Computed values

(013) orthorhombic Hg(NO$_{3}$)I surface in Pnma, terminated by half a plane of I, with half a plane of O, half a plane of O, half a plane of N, half a plane of O, half a plane of Hg, half a plane of Hg, half a plane of O, half a plane of N, half a plane of O, half a plane of O, half a plane of I and I beneath, from the bulk band edges by r2SCAN+rVV10 → electron affinity 4.5 eV